DFT results

With r2SCAN meta-GGA, we obtain for Pd on Si's site at the Lomer edge dislocation in Si (Fd-3m) (Burgers vector 1/2⟨110⟩, line along ⟨110⟩, glide plane (001), core structure: 5/7 ring, one defect per 15.4 Å of line) (remark: the crystal between the cell's cores is strongly sheared) a d_NN(Pd) at the dislocation core, q = 0 of 2.30 angstrom, a Löwdin charge on Pd at the dislocation core in charge state 0 of 0.38 e, a distance from the dislocation core center to the most stable site, q = 0 of 8.5 angstrom and an excess Voronoi volume, in the undecorated dislocation core, of the lowest-energy site for defect charge 0 of 1.3 %.